DFT results

rhombohedral BeMg3Hg3S7 (R3m, No. 160) by GGA-PBE -> enthalpy of formation -0.80 eV per atom